{"compound": "clean (111) surface of rhodium", "system": "surface Rh atom (bonded to H and 9 Rh, and to Si of the adsorbate; 0.2 Å above the adsorbate-free surface's top heavy atom) beside reacted SiH(NMe2)3 (split into C6H18N3Si (on Rh) and H (on Rh)), coverage 1.01 per nm²", "method": "r2SCAN+rVV10", "remark": "other products may be lower", "bond length d(Rh-H) [Å]": 1.77, "smallest bonded Rh–Rh distance [Å]": 2.69, "d_max(Rh–Rh) [Å]": 2.80, "length of the Rh-Si bond to the adsorbed species [Å]": 2.30}